| Formula | Symmetry | Theory | Bulk elastic modulus [GPa] | experiment |
|---|---|---|---|---|
| orthorhombic CuSbS | Pnma, #62 | r2SCAN+rVV10 | 67 | - |
| orthorhombic GaNi$_{2}$Gd | Pmma, #51 | r2SCAN+rVV10 | 108 | - |
| trigonal NiS$_{2}$O$_{6}$F$_{2}$ | P$\bar{3}$, #147 | r2SCAN+U | 15 | - |
| orthorhombic CaSiO$_{3}$ | P2$_{1}$2$_{1}$2$_{1}$, #19 | r2SCAN meta-GGA | 45 | CaSiO3 (perovskite, Pm-3m): bulk modulus = 246 GPa (third-order Birch-Murnaghan fit, X-ray diffraction compression) |
| rhombohedral Mo$_{2}$VTi$_{2}$ | R$\bar{3}$m, #166 | DFT (PBEsol) | 183 | - |
| Cu3PSe4 | I-42m | r2SCAN meta-GGA | 72 | - |
| rhombohedral Ga$_{2}$Co$_{3}$ | R$\bar{3}$m, #166 | r2SCAN meta-GGA | 143 | - |
| Mg15PdHf8O32 | P1 | r2SCAN meta-GGA | 140 | - |
| hexagonal Co$_{2}$SrBaO$_{6}$ | P$\bar{6}$m2, #187 | r2SCAN meta-GGA | 103 | - |
| C40 TaGe$_{2}$ | - | r2SCAN meta-GGA | 164 | - |
| MnPd4 | Cmmm | r2SCAN meta-GGA | 166 | - |
| hexagonal PbPdCa | P$\bar{6}$2m, #189 | r2SCAN meta-GGA | 65 | - |
| monoclinic Ti$_{4}$Ni$_{15}$O$_{24}$ | Cm, #8 | r2SCAN meta-GGA | 157 | - |
| tetragonal Ag$_{3}$SiSe$_{4}$ | I$\bar{4}$2m, #121 | r2SCAN+rVV10 | 59 | - |
| Ag7PS6 | P213 | r2SCAN meta-GGA | 49 | - |
| hexagonal Co$_{3}$H | P6$_{3}$/mmc, #194 | r2SCAN meta-GGA | 222 | - |
| orthorhombic Zn$_{3}$MgO$_{4}$ | Pmn2$_{1}$, #31 | r2SCAN meta-GGA | 144 | - |
| hexagonal Sc$_{5}$Ge$_{3}$ | P6$_{3}$/mcm, #193 | DFT (PBEsol) | 91 | - |
| tetragonal NiGd$_{2}$O$_{4}$ | I4/mmm, #139 | r2SCAN+U+rVV10 | 175 | - |
| triclinic V$_{7}$AgCa$_{12}$O$_{32}$ | P1, #1 | r2SCAN meta-GGA | 75 | - |
| orthorhombic Ru$_{2}$GdSi | Cmcm, #63 | r2SCAN meta-GGA | 158 | - |
| monoclinic Ru$_{2}$Gd$_{5}$O$_{12}$ | C2/m, #12 | r2SCAN meta-GGA | 162 | - |
| CaCu9Si2 | I41/amd | r2SCAN meta-GGA | 127 | - |
| monoclinic GaFe$_{5}$ | C2/m, #12 | r2SCAN meta-GGA | 164 | - |
| monoclinic PdMnO$_{4}$ | P2$_{1}$/c, #14 | r2SCAN meta-GGA | 222 | - |
| orthorhombic GaO | Imm2, #44 | r2SCAN meta-GGA | 76 | - |
| trigonal RuV$_{3}$Ta$_{2}$ | P$\bar{3}$m1, #164 | r2SCAN+rVV10 | 222 | - |
| orthorhombic TiZnCu$_{2}$Se$_{4}$ | Pmn2$_{1}$, #31 | r2SCAN meta-GGA | 69 | - |
| monoclinic CaSrN$_{2}$ | C2/m, #12 | r2SCAN meta-GGA | 55 | - |
| tetragonal Al$_{2}$MnCr$_{3}$ | P4mm, #99 | r2SCAN meta-GGA | 93 | - |
| rhombohedral Cr$_{3}$Mg$_{2}$DyS$_{8}$ | R$\bar{3}$m, #166 | r2SCAN+rVV10 | 80 | - |
| triclinic Sc$_{2}$Si$_{2}$O$_{7}$ | P$\bar{1}$, #2 | r2SCAN meta-GGA | 95 | - |